Simulation summary

## cubic intermetallic MgNbOsGa (F-43m, #216), Ca substitutional on Mg (Ca_Mg), 1 out of 8
HISS results
calculated widest gap in the density of states around EF: 1.166 eV
calculated ε(lowest unoccupied) − ε(highest occupied): 1.166 eV

## rock-salt zinc monoxide (Fm-3m, #225), Rh substitutional on Zn (Rh_Zn), 1 out of 16
GGA-PBEsol results
remark: doubtful
calculated widest gap in the density of states around EF: 0.489 eV
experiment: undoped ZnO (phase not stated): band gap 3.37 eV (direct, bulk, approximate)

## orthorhombic ordered AuBr₀.₅I₀.₅ (Cmme, #67), neutral I-on-Br antisite (I_Br), cell size N_atoms = 32
r²SCAN+D3(BJ) results
calculated widest gap in the density of states around EF: 1.604 eV
calculated ε(lowest unoccupied) − ε(highest occupied): 1.604 eV

## tetragonal ordered Ge₀.₅Si₂.₅N₄ (I-4, #82), neutral N self-interstitial (Nᵢ), cell size N_atoms = 28
HSE06+SOC results
calculated widest gap in the density of states around EF: 1.966 eV
calculated ε(lowest unoccupied) − ε(highest occupied): 1.966 eV
total spin magnetic moment of the cell: 1 μ_B
largest local spin magnetic moment μ_spin: 0.386 μ_B
maximum absolute local orbital moment: 0.000 μ_B

## monoclinic Na₃Mn₂SbO₆ (C2/m, #12), neutral Sb vacancy (V_Sb), cell size N_atoms = 48
GGA-PBEsol results
calculated widest gap in the density of states around EF: 0.228 eV
calculated ε(lowest unoccupied) − ε(highest occupied): 0.228 eV

## Sb₆SeTe₈, neutral Sb vacancy (V_Sb) (next to 1 Se and 5 Te) in a sheet, cell size N_atoms = 30
HSE results
calculated widest gap in the density of states around EF: 0.496 eV
calculated ε(lowest unoccupied) − ε(highest occupied): 0.000 eV

## orthorhombic CdZn₇Se₂Te₆ (Pmm2, #25), neutral Zn vacancy (V_Zn) (site 4 of 5), cell size N_atoms = 32
r²SCAN results
calculated widest gap in the density of states around EF: 1.573 eV
calculated ε(lowest unoccupied) − ε(highest occupied): 0.000 eV

## triclinic tantalum platinum germanide (Ta₄Pt₅Ge₅) (P1, #1)
AM05 results
calculated widest gap in the density of states around EF: 1.046 eV
calculated ε(lowest unoccupied) − ε(highest occupied): 1.046 eV

## monoclinic NaP₄N₇ (C2/c, #15), Sb substitutional on P (Sb_P) (site 1 of 2), 1 out of 16
HSE results
calculated widest gap in the density of states around EF: 4.626 eV
calculated ε(lowest unoccupied) − ε(highest occupied): 4.626 eV

## triclinic Pb₈Sn₂Se₅Te₅ (P1, #1), S substitutional on Se (S_Se) (site 3 of 5), 1 out of 10
r²SCANh results
calculated widest gap in the density of states around EF: 0.851 eV
calculated ε(lowest unoccupied) − ε(highest occupied): 0.851 eV

## monoclinic CsKNiC₄N₄ (C2/c, #15), neutral N vacancy (V_N) (site 1 of 2), cell size N_atoms = 44
HSE results
calculated widest gap in the density of states around EF: 2.915 eV
calculated ε(lowest unoccupied) − ε(highest occupied): 2.915 eV
total spin magnetic moment of the cell: 1 μ_B
largest local spin magnetic moment μ_spin: 0.191 μ_B

## CaSnF6 (Fm-3m), Si substituting for Sn, 1 in 4
GGA-PBEsol results
calculated widest gap in the density of states around EF: 5.023 eV
calculated ε(lowest unoccupied) − ε(highest occupied): 5.023 eV